Computed values

## pristine Ir(111), surface Ir atom (bonded to 9 Ir, and to W of the adsorbate; level with the adsorbate-free surface's top heavy atom) beside reacted WCl6 (split into Cl5W (on Ir) and Cl (on Ir)), coverage 0.98 per nm²
PBEsol ΔSCF on r2SCAN+rVV10 geometries results
remark: its lab check passed, but had no case like this; other products may be lower
core-level Ir 4f7/2 binding energy (from the Fermi level, calibrated to one measured line): 60.55 eV
core-level Ir 4f7/2 binding-energy shift (relative to the substrate's own line): -0.26 eV